Calculated properties

| compound | case | functional | substitution energy [eV] |
|---|---|---|---|
| β-TeO$_{3}$ | iridium atom occupying a tellurium lattice site, substitution level 1/8 | DFT (LDA) | 2.27 |